Computed values

compound; space group; functional; bulk modulus K [GPa]
thorium osmium phosphide (ThOs₂P₂); Pnma; DFT (r2SCAN); 220
gadolinium bismuth oxide (Gd₃BiO₆); P3̄m1; DFT (r2SCAN); 139
rubidium silver palladium telluride (Rb₂Ag₂PdTe₃); P2₁/m; r2SCAN+rVV10; 30
hafnium platinum tin germanide (Hf₂Pt₂SnGe); Pmn2₁; r2SCAN+rVV10; 171
aluminum chromium oxide (AlCrO₃); P6₃/mmc; DFT (r2SCAN); 232
calcium lanthanum tin oxide (CaLa₂SnO₆); R3̄; DFT (r2SCAN); 111
NiIr3Pt3Au3; R-3m; DFT (r2SCAN); 232
niobium tungsten rhenium nitride (Nb₂WRe₅N₁₂); Amm2; DFT (r2SCAN); 250
intermetallic ZrIrHg; Cmcm; DFT (LDA); 185
Ba2InBi2F; P212121; r2SCAN+rVV10; 35
NaLi₄Mg₄Zn₆Al₅Te₂₀; I4̄; DFT (r2SCAN); 38
magnesium indium iodide (MgInI₃); Pnma; DFT (r2SCAN); 12